Computed values

Q: What does HSE06 give for oxygen vacancy (V_O) in low-density amorphous InGaZnO4 (ρ = 5.53 g/cm³) (averaged across samples, EF at the CBM, relative to half the O2 energy) (remark: a learned potential made the glass; not checked against measurements)?
A: The lowest formation energy plus long-range migration barrier (charge +2) is 3.92 eV.